Simulation summary

Compound  Symmetry  Method  Result
Y6Ru5Zn  Cmmm  r²SCAN  L* (CIELAB colour) 74; a* coordinate in CIELAB color space 4; CIE b* 10; chroma C* 11
K3NdSm2Te6  C2/m  r²SCAN+rVV10  m$_e$* 0.48 mₑ
Sr3Rh2Cu  R-3c  r²SCAN  average imaginary part of the interband relative permittivity (800–2500 nm) 15
Hf$_2$ZrB$_6$  P6/mmm  r²SCAN  B–B nearest-neighbor distance 1.82 angstrom; shortest Hf–B distance 2.51 angstrom; shortest Zr–B distance 2.55 angstrom
Y$_2$NiGe$_6$  Cmmm  r²SCAN  wavelength of the reflectance dip 410 nm; R$_{min}$ at the reflectivity dip 49 %
LaRuZn$_4$  Pmma  r²SCAN  volume 18.3 Å³/atom
BaLa$_2$CuO$_5$  I4cm  r²SCAN+U  average copper spin moment with its induced spin polarisation included 1 μ_B
TiMnPt$_2$Ga$_2$  P-3m1  r²SCAN  electronic density of states at the Fermi level N(E$_F$) 0.40 per eV per atom
CrB-type ThRh  -  r²SCAN  L* (CIELAB colour) 79; a* coordinate in CIELAB color space 0.00; CIE b* 3; chroma C* 3
C$_7$H$_{11}$CuI$_2$N$_2$  C2/m  r²SCAN+rVV10  N 2p orbital occupancy per atom 3.3; mean energy of the filled nitrogen 2p states measured from the valence band edge -7.23 eV; H 1s orbital occupancy per atom 0.6; mean energy of the filled hydrogen 1s states measured from the valence band edge -6.91 eV; Cu 3d orbital occupancy per atom 9.9; mean energy of the filled copper 3d states measured from the valence band edge -1.03 eV
C$_8$H$_8$N$_{18}$O$_8$  P-1  r²SCAN+rVV10 shifted to the HSE06 gap  static refractive index n(0) 1.84; electronic contribution to the dielectric constant 3.38; refractive index at 589 nm 1.92; long-wavelength Δn 0.609; optical anisotropy Δn (589 nm) 0.726; Abbe number V$_d$ 11
C14 ScFe$_2$  -  r²SCAN  3d-projected local density of states at the Fermi level per eV per scandium atom 0.55; 3d-projected local density of states at the Fermi level per eV per iron atom 0.55